Computed values

Task: estimate the HSE06@PBE result for GeCO4 in P2 (on the lattice of SiCO4).
Answer: calculated direct band gap 6.189 eV

Q: What does rSCAN give for a freestanding sheet of Zr2S3Se?
A: The calculated direct band gap is 1.093 eV.